DFT results

| formula | space group | system | functional | remark | result |
|---|---|---|---|---|---|
| Ga₆Y (101) surface | P4/nbm, #125 | 11.6 Å thick | DFT-PBEsol | - | work function Φ 4.11 eV |
| La5Ga2Sn | I4/mcm | neutral Sn-on-Ga antisite, 32-atom cell, from the pure elements | r²SCAN+SOC | doubtful: it includes the strain energy of another functional's geometry | formation enthalpy -0.64 eV |
| AlGaAg₂O₄ | I4̄, #82 | neutral Ag vacancy defect (Vac_Ag) (site 2 of 2), vs. pure elements, 32 atoms/cell | DFT (LDA) | doubtful: it includes the strain energy of another functional's geometry | formation enthalpy 1.17 eV |
| Ni₉LuYMg | R3m, #160 | - | SevenNet-0 (machine-learned potential) | - | cell volume per atom 13.7 Å^3/atom |
| WMo3S2Te6 | Cm | neutral Te vacancy (site 1 of 6), 24-atom cell, from the pure elements | rVV10 | - | formation enthalpy 2.15 eV |
| Ag3Al4 | R-3m | - | EAM (force field) | doubtful: it relaxed to a cell whose proportions differ from the given one's by over 8% | frequency of the lowest Γ-point optical mode (negative values denote imaginary frequencies) 33.28 cm-1 |
| Pb₇MgSe₄S₄ | Cm, #8 | - | DFT-r2SCAN | - | density 7.352 g cm⁻³; average nearest-neighbor distance 2.864 Å; length of lattice vector a 27.83 Å; unit-cell parameter b 4.224 Å; lattice constant c 7.401 Å; angle between the a and c axes of the conventional cell 94.97 degrees |
| TiZr₂N₃ | P6̄2c, #190 | - | MACE-MPA-0 (machine-learned potential) | - | ΔEf -1.36 eV per atom |
| Hf2Nb2CN3 | P2/m | neutral B interstitial, 32-atom cell, from the pure elements | TM | doubtful: it includes the strain energy of another functional's geometry | formation enthalpy 2.92 eV |
| TiFeTe | F-43m | S substituting for Te, 1 in 16 | SCAN+rVV10 | - | calculated largest spacing between adjacent energy levels near the Fermi level 1.304 eV; calculated E_LUMO − E_HOMO 1.304 eV |
| SnCd₂GeAs₄ (100) surface | I4̄, #82 | 6.0 Å thick | DFT-PBEsol | - | calculated E_gap 0.79 eV |
| Al₂ZnAu₈ | P1̄, #2 | - | DFT-PBEsol | - | frequency of the lowest Γ-point optical mode (negative values denote imaginary frequencies) 37.67 cm-1 |
| IrKF₆ | R3̄m, #166 | - | DFT (LDA) | - | net magnetization 0.25 Bohr magnetons per atom |
| Ag10Zn2AsP | I4/mmm | - | PET-OMat-S (machine-learned potential) | - | ΔEf 0.06 eV per atom |
| TaTiGe | I4/mmm, #139 | Nb-for-Ta substitution (Nb_Ta), 1-in-10 replacement | SCAN | doubtful: it includes the strain energy of another functional's geometry | substitutional energy -0.13 eV |
| Pt4ZnAu3 | Fmm2 | - | DFT (LDA) | doubtful: it includes the strain energy of another functional's geometry | ΔEf -0.07 eV per atom |
| Al₂Cu₂Pd₂ZrHf | P4̄m2, #115 | Ga-for-Al substitution (Ga_Al) (site 1 of 2), 1-in-8 replacement | DFT-r2SCAN | - | DOS near EF (about ±0.4 eV) 0.385 states/eV per atom |
| SnIn₂Br₂I₂ | P1̄, #2 | neutral antisite Sn on the In sublattice (Sn_In), supercell of 35 atoms | DFT-PBEsol | - | average outward movement of the atoms coordinating the defect site -0.124 Å; maximum host-atom displacement 0.247 Å |
| RhRu (0001) surface | P3̄m1, #164 | 17.1 Å thick | HISS | - | calculated E_gap 0.00 eV |
| InAgAu₂Sb | P3m1, #156 | neutral antisite Sb on the In sublattice (Sb_In), vs. pure elements, 30 atoms/cell | DFT-HSE06 | doubtful: it includes the strain energy of another functional's geometry | formation enthalpy 0.51 eV |
| Al₂CuSc₃ | P4/mmm, #123 | - | DFT-r2SCAN | - | cell volume per atom 18.6 Å^3/atom |
| RuSr₂LiO₆ | P2₁/c, #14 | Na-for-Sr substitution (Na_Sr), 1-in-8 replacement | DFT-PBEsol | - | DOS near EF (about ±0.4 eV) 0.452 states/eV per atom; total spin magnetic moment of the cell 0.000 Bohr magnetons; maximum atom-resolved spin moment 0.000 Bohr magnetons |
| Hf2Pt2GaBi | I-42d | (110) surface, 6.7 Å film | WC | doubtful: it includes the strain energy of another functional's geometry | specific surface energy 1.79 J/m2 |
| Ga₅Mg₂ | I4/mmm, #139 | neutral Ga vacancy defect (Vac_Ga) (9-fold site), Ga-rich limit, 28-atom supercell | DFT-PBEsol | - | formation enthalpy 1.02 eV |